First-principles data

Calculations on Ir1 Pt6 Rh1 in P$\bar{6}$m2, no. 187 (-2.4% isotropic strain within the (0001) plane) with r²SCAN yield a density of states within about 0.2 eV of the Fermi energy of 1.484 states/eV per atom, a strain energy per atom of 29.18 meV per atom and an average in-plane stress (tensile positive) of -14.35 GPa.